Computed values

Calculations on the etch step (*Si)SiF3 + F(g) → *Si• + SiF4(g) (F• breaking the last Si-Si back bond; once the site has reacted with 2 HF) on Si(110) whose top-layer Si atoms each carry one H (lateral cell area of 1.25 nm²) with r2SCAN+rVV10 yield a ZPVE correction to ΔE_rxn (separated products relative to separated reactants) of 0.05 eV.